With harmonic transition-state theory on optB88-vdW//rev-vdW-DF2, we obtain for the reaction SiH2I2* → SiHI2* + H* on Si-terminated hexagonal MoSi2(10-11) (remark: the same calculation in rev-vdW-DF2 missed its lab check on barriers; the surface itself rearranges; an adsorbate has partly split; the saddle is mainly another motion than the bond's breaking; further bonds break past the saddle) a log10(k_rev/s⁻¹) at 300 °C, per site at unit coverages of 2.0.
With harmonic transition-state theory on rev-vdW-DF2, we obtain for the surface reaction SiN(ads) → N(ads) + Si(ads) on Si-terminated C54-phase TiSi2(111) (remark: this method missed its lab check on barriers; the surface itself rearranges) a log10(k_rev/s⁻¹) at 300 °C, per site at unit coverages of 8.0.
Calculations on the reaction Nb(CH3)2* + H* → Nb(CH3)* + CH4* on Si-terminated NbSi2(10-12) with harmonic transition-state theory on optB88-vdW//rev-vdW-DF2 (remark: the same calculation in rev-vdW-DF2 missed its lab check on barriers; the surface itself rearranges; the saddle is only one stage's, and another may be higher; the path may not begin at the reactant's pose; DFT didn't follow the whole path) yield a log10(k_rev/s⁻¹) at 300 °C, per site at unit coverages of 1.1.
Calculations on the elementary step Al(C2H5)(CH3)* → Al(CH3)* + C2H5* on Al-terminated γ-phase TiAl(110) with harmonic transition-state theory on RPBE//rev-vdW-DF2 (remark: no saddle, as the path falls straight to the products; a reactant or product has no intact minimum) yield a log10(k_rev/s⁻¹) at 300 °C, per site at unit coverages of 9.5.
With harmonic transition-state theory on optB88-vdW//rev-vdW-DF2, we obtain for the reaction Ru(C2H5)Cp(CO)* → RuCp(CO)* + C2H5* on Ru(10-11) (remark: the same calculation in rev-vdW-DF2 missed its lab check on barriers; the barrier may be far too high, as the path may not begin at the reactant's lowest pose; the path may not begin at the reactant's pose) a log10(k_rev/s⁻¹) at 300 °C, per site at unit coverages of 0.3.
Calculations on Mo(NH2)(HF)F4_ads → Mo(NH2)F4_ads + HF_ads on Mo2N(001) (β phase, Mo/N surface termination) with harmonic transition-state theory on rev-vdW-DF2 (remark: this method missed its lab check on barriers; the program warned about an electronic state; no saddle, as the path falls straight to the products; a reactant or product has no intact minimum; further bonds break past the saddle) yield a log10(k_rev/s⁻¹) at 300 °C, per site at unit coverages of -7.5.
With harmonic transition-state theory on r2SCAN+rVV10//rev-vdW-DF2, we obtain for the reaction AlH(N(CH3)3)* → Al(N(CH3)3)* + H* on Ir(111) (remark: the same calculation in rev-vdW-DF2 missed its lab check on barriers) a log10(k_rev/s⁻¹) at 300 °C, per site at unit coverages of 12.2.
With harmonic transition-state theory on r2SCAN+rVV10//rev-vdW-DF2, we obtain for the reaction Si2* → 2 Si* on Si-terminated TaSi2(10-12) (remark: the same calculation in rev-vdW-DF2 missed its lab check on barriers; the saddle has no imaginary mode on a rigid slab; the surface itself rearranges) a log10(k_rev/s⁻¹) at 300 °C, per site at unit coverages of 8.8.